Calculated properties

Task: estimate the DFT (r2SCAN) result for Y₁₂Pd₆Sn (Im3̄).
Answer: 11 component of the elastic stiffness tensor in Voigt notation 104 GPa, 12 component of the elastic stiffness tensor in Voigt notation 43.5 GPa and 44 component of the elastic stiffness tensor in Voigt notation 20.9 GPa